First-principles data

ωB97M-V//ωB97X-D3(BJ) predicts that the gas-phase dissociation GaMe(tBu)⁺ → Ga(tBu)⁺ + CH3 (remark: not checked against measurements) has a fragmentation energy at 0 K of 2.51 eV.
DFT (PBEsol) predicts that GB diffusion of S in the Σ5 (210)[001] symmetric tilt GB of fcc Cu (remark: the same calculation in r2SCAN missed its lab check) has an energy of the segregated solute minus that at its most stable site in bulk Cu of -1.07 eV.